Task: estimate the r²SCAN result for Ir2 Mn1 Ni1 (space group P4/mmm).
Answer: mean interband ε2 from 800 to 2500 nm 56

Q: What does r²SCAN give for Cu2 Pt3 Ti2 (space group C2/m)?
A: The mean interband ε2 from 800 to 2500 nm is 31.

Q: What does r²SCAN give for As3 La2 Ni4 P1 (space group P-4m2)?
A: The mean interband ε2 from 800 to 2500 nm is 31.

Task: estimate the r²SCAN result for Ga3 Mn1 Sc4 (space group R-3m).
Answer: mean interband ε2 from 800 to 2500 nm 20